Calculated properties

orthorhombic ordered In0.8Ga0.2P0.8Sb0.2 in Imm2, #44, P = 1.5 GPa; N12-SX; calculated lowest direct band-gap energy E_dir: 1.079 eV
MgCd2F6 in P-31m; DD-RSH-CAM; calculated lowest direct band-gap energy E_dir: 10.16 eV
cubic KCaCoH6 in F-43m, #216; SCAN0; calculated lowest direct band-gap energy E_dir: 5.893 eV
monoclinic CaGaAlSe2S2 in P2_1, #4, (010) plane strained biaxially by -0.8%; HSE; calculated lowest direct band-gap energy E_dir: 2.337 eV
tetragonal Ba2MgS2I2 in I4/mmm, #139; HSE; calculated lowest direct band-gap energy E_dir: 3.612 eV
tetragonal BeCu2Br4 in I-42m, #121; r2SCANh; calculated lowest direct band-gap energy E_dir: 3.249 eV
K5LiO2Po in P4/mmm; DD-RSH-CAM; calculated lowest direct band-gap energy E_dir: 3.022 eV
trigonal BeZnSe2 in P3m1, #156, -4.5% [0001] uniaxial strain, lateral dimensions fixed; RS-DDH; calculated lowest direct band-gap energy E_dir: 3.746 eV